First-principles data

Task: estimate the r2SCAN+rVV10 result for a short-circuited Cu(111)/wurtzite Al₀.₆₇Sc₀.₃₃N(0001)/Cu(111) capacitor (8 cation planes thick, ordered alloy with zigzag chains of the rarer cation, fcc Cu strained to fit the film, abrupt single-domain model, at the interface that the polarization points toward) (remark: not checked against measurements).
Answer: areal density of contacts from the film's Al to the electrode's Cu 18.1 per nm², shortest length of contacts from the film's Al to the electrode's Cu 2.58 Å, mean length of contacts from the film's Al to the electrode's Cu 2.78 Å, areal density of contacts from the film's Sc to the electrode's Cu 16.9 per nm², shortest length of contacts from the film's Sc to the electrode's Cu 2.66 Å and mean length of contacts from the film's Sc to the electrode's Cu 3.14 Å